First-principles data

crystal	space group	case	functional	n-FET subthreshold swing [mV per decade]	DIBL (n-type device) [mV/V]	electron mobility along the channel [cm²/(V s)]	polar optical phonon scattering rate of channel electrons [per ps]
GaSbO<sub>4</sub>	#113	carriers: electrons, level: amset-hse06, length: 16, thickness: 5, oxide: 1, gates: 2, supply: 0.7, off: -8	hybrid DFT (HSE06)	66	36	311	22.7